DFT results

We ran DFT (PBEsol) on PbMgSSe (R$\bar{3}$m, No. 166) (ordered R3m structure with 12% unlike-atom pairs) and found that its density of states within about 0.4 eV of the Fermi energy is 0.049 states/eV per atom and its ΔE vs. R$\bar{3}$m order is 3.496 meV/atom.

We ran DFT-LDA on SnTiSe4 (P-42c) and found that its density of states within about 0.4 eV of the Fermi energy is 0.276 states/eV per atom.

When La$_3$Fe$_2$Sn$_7$ (Cmmm, No. 65) is calculated with WC, the density of states within about 0.4 eV of the Fermi energy is 0.716 states/eV per atom, the degree of spin polarisation around E$_F$ is -25.09 % and the maximum atom-resolved spin moment is 1.342 μ_B.

We ran DFT (PBEsol) on MoTi$_3$S$_6$Se$_2$ (C2/m, No. 12) (lattice fixed to that of MoSn$_3$S$_6$Se$_2$) and found that its density of states within about 0.4 eV of the Fermi energy is 0.528 states/eV per atom.

When Ni$_3$Pt$_5$Si$_4$ (C2, No. 5) is calculated with LAK, the density of states within about 0.4 eV of the Fermi energy is 0.365 states/eV per atom.

When ZrTaV$_4$ (Cm, No. 8) is calculated with DFT-LDA, the density of states within about 0.4 eV of the Fermi energy is 1.501 states/eV per atom.

When Pb$_4$P$_5$N$_3$ (R3, No. 146) is calculated with SCAN, the density of states within about 0.4 eV of the Fermi energy is 0.335 states/eV per atom.

We ran DFT (PBEsol) on W2Rh2CoAl5 (P-1) (C2/m order) and found that its density of states within about 0.4 eV of the Fermi energy is 0.457 states/eV per atom.

When Ta$_5$NbMo$_6$ (Immm, No. 71) (under biaxial strain of -4.5% in the (100) plane) is calculated with DFT-LDA, the density of states within about 0.4 eV of the Fermi energy is 0.656 states/eV per atom.

We ran HISS on Magnéli phase Ti$_9$O$_{17}$ (under biaxial strain of -1% in the (010) plane) and found that its density of states within about 0.4 eV of the Fermi energy is 0.277 states/eV per atom.

We ran MVS on TaPt$_4$Se$_{10}$ (C2/m, No. 12) and found that its density of states within about 0.4 eV of the Fermi energy is 0.342 states/eV per atom.

When RhSn2 (Cmce) (+2% uniaxial strain along [100]) is calculated with hybrid DFT (HSE06) (remark: doubtful: the average over energy may be far from the value at the Fermi level itself, and can even change the other way), the density of states within about 0.4 eV of the Fermi energy is 0.288 states/eV per atom.

We ran hybrid DFT (HSE06) on Hf$_3$Rh$_5$ (Pbam, No. 55) and found that its density of states within about 0.4 eV of the Fermi energy is 0.317 states/eV per atom, its Hill-averaged shear modulus G$_H$ is 72.48 GPa, its Young's modulus (Voigt–Reuss–Hill average) is 194.9 GPa, its Poisson's ratio (Hill) is 0.344, its polycrystalline longitudinal sound velocity is 4.747 km s⁻¹ and its speed of sound (shear waves, polycrystal) is 2.312 km s⁻¹.

When MnH2 (I4/mmm) is calculated with PBEsol+SOC (remark: not the ground state), the density of states within about 0.4 eV of the Fermi energy is 0.700 states/eV per atom, the maximum atom-resolved spin moment is 2.146 μ_B and the maximum magnitude of the site-projected orbital moment is 0.016 μ_B.

When Cu$_5$Al$_6$ (Immm, No. 71) is calculated with hybrid DFT (HSE06), the density of states within about 0.4 eV of the Fermi energy is 0.230 states/eV per atom.

We ran hybrid DFT (HSE06) on Ti3C2Si (P63/mmc) (+0.75% shear strain between [11-20] and [0001]) and found that its density of states within about 0.4 eV of the Fermi energy is 0.255 states/eV per atom.